Calculated properties

Al₇P₂As₅ (Imm2, orthorhombic) | HSE06 | theoretical maximum bandgap in the neighbourhood of the Fermi energy: 1.969 eV | theoretical HOMO-LUMO energy gap ΔEHL: 1.969 eV
Mg₂Zn₂Se₃Te (Cm, monoclinic) | EV93 | theoretical maximum bandgap in the neighbourhood of the Fermi energy: 2.129 eV | theoretical HOMO-LUMO energy gap ΔEHL: 2.129 eV
Ge₅Si (C2/m, monoclinic) | HSE06 | theoretical maximum bandgap in the neighbourhood of the Fermi energy: 0.931 eV | theoretical HOMO-LUMO energy gap ΔEHL: 0.931 eV
Ga3Al2B3P8 (P222) | PBEsol | theoretical maximum bandgap in the neighbourhood of the Fermi energy: 0.670 eV | theoretical HOMO-LUMO energy gap ΔEHL: 0.670 eV
KNaMg2P2 (P4mm), neutral P vacancy (site 1 of 2), 24-atom cell | r²SCAN (remark: doubtful) | theoretical maximum bandgap in the neighbourhood of the Fermi energy: 0.504 eV
SiBiSe₃ (R3̄, rhombohedral), Al at the Si position (AlSi), 1 of 6 replaced | LDA | theoretical maximum bandgap in the neighbourhood of the Fermi energy: 0.403 eV | theoretical HOMO-LUMO energy gap ΔEHL: 0.000 eV
Mg₂Pb₃S₃Se₂ (Cm, monoclinic), neutral missing Pb atom (VPb) (site 1 of 3), supercell of 30 atoms | HSE06 | theoretical maximum bandgap in the neighbourhood of the Fermi energy: 1.150 eV | theoretical HOMO-LUMO energy gap ΔEHL: 0.000 eV
LaBrI₂ (P2₁/m, monoclinic) | HSE06 | theoretical maximum bandgap in the neighbourhood of the Fermi energy: 3.440 eV | theoretical HOMO-LUMO energy gap ΔEHL: 3.440 eV